Computed values

## RaMgBiH in P3m1
r²SCAN results
K_0: 33 GPa

## GaIn₂Mg in #119
r²SCAN results
ΔE_f: -0.02 eV per atom

## Mg3SSe2 in Immm
MS0 results
remark: doubtful
m_e*: 0.31 m0

## Ir₂Cr in #12
GGA-PBEsol results
lowest zone-center optical phonon frequency (negative if imaginary): 108.3 1/cm

## Al₄N₂AsSb in #25
TM results
average volume per atom: 16.3 Å³ per atom

## niobium gallium carbide MAX phase, +2.4% [112̄0] uniaxial strain
PET-OMat-S (machine-learned potential) results
average volume per atom: 14.9 Å³ per atom

## NiO in Fm-3m, +1.6% biaxial strain in the (001) plane, other dimensions held
revTPSS results
remark: not the ground state
magnetic moment per atom: 0.99 μB per atom

## AlScY₆N₈ in #10
SevenNet-l3i5 (machine-learned potential) results
ΔE_f: -1.58 eV per atom

## IrTa₂Ge₂ in #127
BEEF-vdW results
ΔE_f: -0.15 eV per atom

## TlGaF6 in R-3, -1.5% biaxial strain in the (0001) plane
r²SCAN results
m_e*: 0.56 m0

## TiHf₃C₂O₂ in #164
GGA-PBEsol results
density of states N(E) averaged over approximately E_F ± 0.4 eV: 0.262 states/eV per atom

## Co₂EuSb₂ in #139
SevenNet-l3i5 (machine-learned potential) results
ΔE_f: -0.43 eV per atom

## InBN₂ in #156
r²SCAN results
average volume per atom: 10.5 Å³ per atom

## BaGa2Al2O7 in R32
LAK results
remark: doubtful: it includes the strain energy of another functional's geometry
ΔE_f: -2.60 eV per atom

## AgCuAl4 in C2/m
PET-OMat-S (machine-learned potential) results
K_0: 85 GPa

## LiAs₃O₈ in #12, biaxially strained by +3% in the (001) plane, cell otherwise fixed
SCAN results
calculated band-gap energy: 1.45 eV

## TiBi₂SrO₆ in #146, P = 12 GPa
TPSS results
harmonic mean of the directional hole effective masses: 2.557 m0

## Li4WO5 in I4
SevenNet-l3i5 (machine-learned potential) results
Voigt–Reuss–Hill shear modulus: 49.66 GPa
isotropic Young's modulus in the Voigt–Reuss–Hill (VRH) scheme: 119.7 GPa
elastic tensor component C11: 92.72 GPa
elastic tensor component C12: 30.11 GPa
elastic tensor component C13: 62.77 GPa
elastic tensor component C33: 166.9 GPa

## InBNP in #12
vdW-DF2 results
ΔE_f: -0.19 eV per atom

## Mg₃SiS₂F₆ in #164
r²SCAN+D3(BJ) results
average volume per atom: 12.8 Å³ per atom

## HgCsN₃O₆ in #146
HSE06 results
remark: doubtful
harmonic mean of the directional hole effective masses: 1.247 m0

## Ca₄N₂ClI in #166
PET-OMat-S+D3(BJ) (machine-learned potential) results
average volume per atom: 20.4 Å³ per atom

## BaCrS2 in P4/nmm
mBEEF results
remark: doubtful: it includes the strain energy of another functional's geometry
ΔE_f: -1.59 eV per atom

## cubic K2SnCl6 in Fm-3m
GGA-PBEsol results
calculated min. direct gap: 2.342 eV

## CuPtO₂ in #166
TM results
density of states N(E) averaged over approximately E_F ± 0.2 eV: 0.844 states/eV per atom

## AgAlSe₂ (silver aluminum diselenide) in #84
r²SCAN results
ΔE_f: -0.67 eV per atom

## HfSn2PtS8 in P2/m, on the lattice of HfSn2PtSe8
SCAN+rVV10 results
calculated band-gap energy: 1.02 eV

## HgMgTe₂ in #38
SevenNet-0 (machine-learned potential) results
Voigt–Reuss–Hill shear modulus: 10.99 GPa
isotropic Young's modulus in the Voigt–Reuss–Hill (VRH) scheme: 29.89 GPa
maximum phonon frequency at Γ (simulation cell): 253.4 1/cm
relative energy E_rel (reference: I4̄2d ordering): -9.077 meV atom⁻¹
Poisson's ratio (Voigt–Reuss–Hill average): 0.359
longitudinal acoustic velocity (polycrystalline average): 2.995 km/s

## BaRhSi in P213
SevenNet-0 (machine-learned potential) results
ΔE_f: -0.78 eV per atom

## VGaMn₃Se₈ in #160, biaxially strained by +1% in the (0001) plane, cell otherwise fixed
GGA-PBEsol results
remark: doubtful
mean NN distance: 2.397 Å
minimum distance from Mn to its nearest neighbors: 2.388 Å
longest Mn bond length in the first coordination shell: 2.875 Å

## AlTaF₅ in #71
mBEEF results
remark: doubtful: it includes the strain energy of another functional's geometry
ΔE_f: -2.55 eV per atom

## Sn₄CuAu₂ in #166
PET-OMat-S (machine-learned potential) results
ΔE_f: -0.12 eV per atom